DFT results

HfWN2 (P4/mmm, No. 123); PET-OMat-S (machine-learned potential); V/N: 11.0 Å3/atom
W2MoC3 (P-6m2), +2% uniaxial strain along [11-20], other dimensions held; DFT (r2SCAN); mean density of states in a window of roughly ±0.2 eV centred on EF: 0.170 states/eV per atom; E(ε) − E(0): 8.718 meV atom⁻¹; uniaxial normal stress (compression negative): 13.15 GPa
Li2WO3 (C2/c); DFT (r2SCAN) (remark: doubtful: it includes the strain energy of another functional's geometry); heat of formation: -2.13 eV atom⁻¹
ferroelectric orthorhombic zirconia; DFT (r2SCAN); ΔE vs. fluorite phase: -39.40 meV atom⁻¹
Co6HfSiGe5 (P6mm, No. 183); DFT (PBE) (remark: doubtful: it includes the strain energy of another functional's geometry); heat of formation: -0.31 eV atom⁻¹
NiCoAl (F-43m, No. 216); DFT (PBEsol); total magnetic moment per atom: 0.36 μ_B/atom
NiPS3 (nickel phosphorus trisulfide) (C2/m, No. 12), strained +4.5% in shear between [100] and [010]; DFT-LDA (remark: doubtful: the gap is so narrow that the bands may be inverted); electron effective mass: 1.11 m₀
Co5Ni3SiGe3 (P3m1, No. 156); MACE-MPA-0 (machine-learned potential); V/N: 11.5 Å3/atom
BaSrZrTiO6 (Pmm2, No. 25), uniaxially strained by -0.8% along [001]; PET-OMAD-S+D3(BJ) (machine-learned potential); E(ε) − E(0): 0.574 meV atom⁻¹; uniaxial normal stress (compression negative): -1.885 GPa
NbMnCoAl (F-43m, No. 216); PBEsol0 (remark: doubtful: the step to a band edge, which was taken from another method's bands, may not hold here); calculated E_gap: 1.99 eV
In2GaAs3 (Imm2, No. 44); MACE-MPA-0 (machine-learned potential); V/N: 27.7 Å3/atom
BaMg2P2 (P-3m1, No. 164), (10-10) biaxial strain, ε = +2.4%; DFT (PBE) (remark: without LO-TO splitting); ω_max(Γ): 286 cm^-1